## amorphous Ta2O5 with 4.7 OH per nm², reaction O-H* + HfCl4 → O-HfCl3* + HCl (first ligand exchange), 1.27 nm² cell
r2SCAN+rVV10 results
remark: this method missed its lab check on barriers; one patch of a glass that a learned potential made
Ea (from the adsorbed state): 0.84 eV
ΔETS (vs. separated reactants): -1.42 eV
reverse barrier height measured from the adsorbed product state: 0.40 eV

## amorphous SiO2, reaction Si-O + HBr → Si-Br + H-O of one molecule with one Si-O bond, at the bond with the lowest transition state found
rev-vdW-DF2 on r2SCAN+rVV10 geometries results
remark: barely checked against measurements; a learned potential made the glass; probably about 0.2 eV too low, to judge by coupled cluster on molecules
activation energy relative to the molecule's lowest-energy state next to the bond: 0.84 eV

## H-covered Si(001)-2×1, reaction SiHCl(g) + H* → SiH2Cl* (insertion in a surface bond) at a surface Si atom, 2.36 nm² cell
ωB97M-V//r2SCAN+rVV10 results
remark: not checked against measurements
activation barrier from the adsorbed state: 0.31 eV
energy of the transition state above the separated reactants: -0.41 eV
reverse barrier: 1.83 eV

## Mo(110) with 0.9 Cl per nm² on its terrace, etch step *Mo + *Cl → MoCl(g) (the Mo is an adatom, and takes Cl from the terrace), 1.12 nm² cell
r2SCAN+rVV10 results
remark: not checked against measurements; a higher saddle may lie on the way
forward activation energy: 0.61 eV
activation energy of the reverse reaction, measured from the adsorbed products: 0.11 eV

## amorphous HfO2 with 6.7 OH per nm², reaction O-H* + Hf(NMe2)4 → O-Hf(NMe2)3* + HNMe2 (first ligand exchange), 1.19 nm² cell
rev-vdW-DF2//r2SCAN+rVV10 results
remark: r2SCAN+rVV10 missed its lab check on barriers; a barrierless path may exist; a lower path may exist; one patch of a glass that a learned potential made
activation barrier from the adsorbed state: 0.37 eV
energy of the transition state above the separated reactants: -1.46 eV
reverse reaction barrier relative to the adsorbed product state: 1.23 eV
ΔE‡_overall, largest rise from any state to a subsequent one, desorption step included: 0.94 eV

## otherwise H-covered Si(001)-2×1, reaction Cl* + H* → HCl(g) (recombinative desorption) at the two atoms of one dimer (Ge-Cl and Ge-H), 2.36 nm² cell
HSE06-D3(BJ)//r2SCAN+rVV10 results
remark: r2SCAN+rVV10 missed its lab check on barriers; no saddle was found
activation energy barrier (Ea): 2.19 eV

## bare Co(0001) facet, reaction MoCl3* → MoCl2* + Cl* (further dissociation; following MoCl5 → MoCl4* + Cl* and then MoCl4* → MoCl3* + Cl*; the grafted Mo is bonded to five Co of the surface), periodic surface cell, 0.84 nm²
r2SCAN+rVV10 results
remark: not checked against measurements; the reference surface isn't in its lowest form
activation barrier from the start of the path: 0.14 eV
reverse barrier: 0.06 eV

## amorphous TiO₂ with 4.1 OH per 100 Å² of surface, reaction O-[C4H12NSi]* + MoCl5 → O-MoCl4* + [C4H12NSi]Cl* at a full inhibitor layer of bis(dimethylamino)dimethylsilane (bound by SiMe2(NMe2)2 + H* → SiC4H12N* + C2H7N; 2.0 per nm²), simulation cell cross-section 1.46 nm²
rev-vdW-DF2//r2SCAN+rVV10 results
remark: not checked against measurements; one patch of a glass that a learned potential made; the adsorbed precursor is ionized, so this holds only at about one per cell
Ea from the adsorbed state: 1.05 eV

## clean TiN (100) facet, reaction Ru(chd)(CO)3 → Ru(chd)(CO)2* + CO* (Ru(chd)(CO)3 = tricarbonyl(1,3-cyclohexadiene)ruthenium) at a full inhibitor layer of acetylacetone (enol) (bound by Hacac → C5H7O2* + ½ H2; 3.4 per nm²), simulation cell cross-section 1.78 nm²
r2SCAN+rVV10 results
remark: not checked against measurements; from a constrained structure, not a true saddle; its electronic state is in doubt
Ea from the adsorbed state: 3.19 eV

## hydroxyl-covered α-Al₂O₃(0001) surface bearing 15.3 bridging OH groups nm⁻², reaction O-H* + Si2Cl6 → O-Si(SiCl3)Cl2* + HCl (first ligand exchange; SiCl3 = trichlorosilyl), periodic surface cell, 1.37 nm²
HSE06-D3(BJ)//r2SCAN+rVV10 results
remark: r2SCAN+rVV10 missed its lab check on barriers; a more strongly bound state lies off this path
activation barrier from the adsorbed state: 0.78 eV
ΔE‡_overall, largest rise from any state to a subsequent one, desorption step included: 0.78 eV

## bare W(110), reaction Mo(NMe2)4 → Mo(NMe2)3* + NMe2* (Mo(NMe2)4 = tetrakis(dimethylamido)molybdenum), 1.13 nm² cell
r2SCAN+rVV10 results
remark: this method missed its lab check on barriers; a higher saddle may lie on the way; a lower, reacted state exists; other bonds change too; the adsorbed molecule has a nearly broken bond
Ea from the adsorbed state: 0.05 eV

## F-covered bixbyite In₂O₃(111) with 3.4 F atoms per nm², ligand transfer F* + Si(CH3)4 → CH3* + SiF(CH3)3, which hands CH3 to a top In atom (originally bonded to 3 O and 3 F), 1.78 nm^2 surface supercell
r2SCAN+rVV10 results
remark: this method missed its lab check on barriers
intrinsic activation energy (relative to the adsorbed reactant): 1.64 eV
ΔETS (relative to the separated reactants): 1.25 eV
activation energy of the reverse reaction, measured from the adsorbed products: 1.55 eV
max_(i<j) (Ej − Ei) along the reaction path, including desorption: 1.64 eV

## amorphous WO₃ slab with a surface OH density of 4.1 per nm², modeling the native oxide on tungsten, reaction O-H* + HfI4 → O-HfI3* + HI, simulation cell cross-section 1.46 nm²
r2SCAN+rVV10 results
remark: this method missed its lab check on barriers; one patch of a glass that a learned potential made
Ea from the adsorbed state: 0.64 eV
saddle-point energy relative to the isolated reactants: -0.63 eV

## β-Si₃N₄(0001) with a NH₂ coverage of 6.0 nm⁻² and a NH coverage of 6.0 nm⁻², etch step (*N)2SiF2 + H2O(g) → (*N)SiF2(OH) + *NH (H2O breaking the Si-N back bond; once the site has reacted with 1 HF; the site also has a dative bond to *NH2), 1.50 nm^2 surface supercell
ωB97M-V//r2SCAN+rVV10 results
remark: r2SCAN+rVV10 missed its lab check on barriers; a higher saddle may lie on the way
intrinsic activation energy (relative to the adsorbed reactant): 1.14 eV
ΔETS (relative to the separated reactants): 0.58 eV
reverse barrier: 1.18 eV

## Cu (111), bare, reaction Ti(NMe2)4 → Ti(NMe2)3* + NMe2* (Ti(NMe2)4 = tetrakis(dimethylamido)titanium), simulation cell cross-section 0.88 nm²
r2SCAN+rVV10 results
remark: this method missed its lab check on barriers; crowded by its periodic images
Ea from the adsorbed state: 0.68 eV
saddle-point energy relative to the isolated reactants: -0.85 eV

## (100) HfF₄, ligand transfer F* + SiCl2(CH3)2 → Cl* + SiFCl(CH3)2, which hands Cl to a top Hf atom (originally bonded to 6 F), 1.52 nm^2 surface supercell
HSE06-D3(BJ)//r2SCAN+rVV10 results
remark: r2SCAN+rVV10 missed its lab check on barriers
intrinsic activation energy (relative to the adsorbed reactant): 1.01 eV
ΔETS (relative to the separated reactants): 0.11 eV
activation energy of the reverse reaction, measured from the adsorbed products: 0.99 eV
max_(i<j) (Ej − Ei) along the reaction path, including desorption: 1.01 eV